Simulation summary

## monoclinic HfO2, N-Sc pair (N(O)–Sc(Hf)), in its lowest form at each charge
hybrid DFT (HSE06) results
remark: the supercell may bias an open shell's anisotropy; not checked against measurements
change in formation energy per unit tensile biaxial strain in the (001) plane for charge state +1 with the Fermi level at the valence band maximum: -26 meV/%
linear coefficient of E_f(ε) for uniaxial stress in the [100] direction, ε > 0 in tension, charge state +1, εF at the VBM: -21 meV/%